First-principles data

Within r²SCAN, an O atom (bonded to 2 In and 2 Ga; 2.45 Å from the defect) at interstitial H (charge -1; as H on metal; nearest metals In at 1.8 Å, In at 1.8 Å, Ga at 2.7 Å, Ga at 3.1 Å and In at 3.2 Å) in InGaZnO4 (amorphous) (remark: not checked against measurements; a learned potential made the glass; usually not the lowest form at this charge; without the cell's charged background, about 0.2 eV higher per unit of positive charge; with the core hole its sign may differ) is found to have an O 1s binding energy shift without final-state effects, relative to the O average in the defect-free film of -0.07 eV and an O 1s binding energy shift in the initial-state approximation, relative to the same atom without the defect of -0.26 eV.